Calculated properties

| Crystal | Space group | System | experimental value | Functional | Remark | Result |
|---|---|---|---|---|---|---|
| cubic GeTe | Fm-3m | - | GeTe (amorphous): optical gap 0.5 eV (300 K, photon energy where absorption coefficient is 100 cm-1, optical absorption) | PBE0-1/3 | - | computed bandgap energy 1.57 eV |
| MgSc2Zr | P4/mmm | point defect W_Zr, on 1 of 8 sublattice sites | - | HSE06 | - | mean density of states in a window of roughly ±0.4 eV centred on EF 0.738 states/eV per atom |
| LiLuTe2 | P-3m1 | (11-20) surface plane, 4.2-Å-thick slab | - | HSEsol | - | computed bandgap energy 2.51 eV |
| Co3Cu | - | (11-20) film, about 7 Å thick ({110} on the underlying cubic axes) | - | HSE06 | - | work function Φ 4.38 eV |
| C5Hf4MoNNb | P1 | - | - | AM05 | - | mean density of states in a window of roughly ±0.4 eV centred on EF 0.397 states/eV per atom |
| InO6RhSr3 | R-3c | point defect Ru_Rh, on 1 of 4 sublattice sites | - | r2SCAN | - | lattice parameter a 9.638 Å; c-axis length 11.44 Å; ⟨d⟩ from the doped site to its 6 NNs 2.066 Å; atomic volume change ΔΩ/Ω0 0.248 % |
| Ga4In4Mg | I4/mmm | point defect He_i^×, calculated in a cell of 27 atoms | - | PBEsol | doubtful | mean density of states in a window of roughly ±0.4 eV centred on EF 0.377 states/eV per atom |
| N3Na | R-3m | - | formation enthalpy 5.1 kcal/mol | MACE-MPA-0 (machine-learned potential) | - | ΔHf -0.21 eV per atom |
| Mg3Cd5Si4 | P-43m | - | - | MS-PBEl | doubtful | n(589 nm) 5.410; n(193 nm) 0.456 |
| O8Sr2Zr3 | C2/m | (110) surface plane, 16.9-Å-thick slab | - | rigid-ion Morse (force field) | - | surface energy γ 1.37 J m-2 |
| CoNiSi | Pnma | point defect Mg_Si, on 1 of 8 sublattice sites | - | r2SCAN | - | near-EF spin polarization -23.26 % |
| Rh3Ti | P6_3/mmc | (10-10) surface plane, 9.4-Å-thick slab | - | SevenNet-0 (machine-learned potential) | - | surface energy γ 1.93 J m-2 |
| MgIr2O6 | P42/mnm | (001) surface, 9.3 Å film | - | PBEsol | - | surface energy γ 2.45 J m-2 |
| MoAl4 | I4/m | (100) surface, 6.5 Å film | - | r2SCAN | - | surface energy γ 1.99 J m-2 |
| AuPt | Cmmm | (100) surface plane, 6.9-Å-thick slab | - | LDA | - | mean density of states in a window of roughly ±0.2 eV centred on EF 0.900 states/eV per atom |
| AgAu6Sn5 | Pm | point defect Zn_Ag, on 1 of 4 sublattice sites | - | PET-OMAD-S (machine-learned potential) | - | substitution energy E_sub -0.49 eV |
| Co2Y2Zr | Immm | (100) surface plane, 3.8-Å-thick slab | - | PBEsol+DMFT | - | largest long-lived d-shell local moment in the paramagnetic state 0.087 Bohr magnetons; maximum instantaneous local moment of a d shell 1.440 Bohr magnetons; mass enhancement m*/m 1.099 |
| C4Hf2Nb3Ti3 | P3m1 | point defect V_Hf^× (next to 6 Hf, 3 Nb and 3 Ti), calculated in a cell of 48 atoms | - | HSE06 | - | mean density of states in a window of roughly ±0.4 eV centred on EF 0.453 states/eV per atom |
| δ-NW | - | point defect Bi_W, on 1 of 18 sublattice sites | - | r2SCAN | - | lattice parameter a 2.869 Å; c-axis length 3.000 Å; ⟨d⟩ from the doped site to its 6 NNs 2.453 Å; atomic volume change ΔΩ/Ω0 4.990 % |
| MgCr5Se8 | I-4m2 | V substituting for Cr (4-fold site), 1 in 10 | - | r2SCAN | - | mean density of states in a window of roughly ±0.4 eV centred on EF 0.250 states/eV per atom; near-EF spin polarization 99.99 %; total spin magnetic moment of the cell 31 Bohr magnetons; largest local spin magnetic moment μ_spin 3.874 Bohr magnetons |
| YbPdBi | F-43m | (110) surface, 11.7 Å film | - | r²SCAN+SOC | doubtful | mean density of states in a window of roughly ±0.2 eV centred on EF 5.434 states/eV per atom |
| MoRh2 | Pnma | (100) surface plane, 9.4-Å-thick slab | - | PBEsol | - | surface energy γ 2.98 J m-2 |
| SrPb2Te3 | P-3m1 | neutral Te vacancy (next to 6 Pb), 24-atom cell, from the pure elements | - | r2SCAN | - | ΔEf 2.60 eV |
| L12 Ni3Fe | Pm-3m | Sn substituting for Ni, 1 in 24 | - | r2SCAN | - | mean density of states in a window of roughly ±0.4 eV centred on EF 0.686 states/eV per atom; near-EF spin polarization -58.10 %; total spin magnetic moment of the cell 40.87 Bohr magnetons; largest local spin magnetic moment μ_spin 3.231 Bohr magnetons |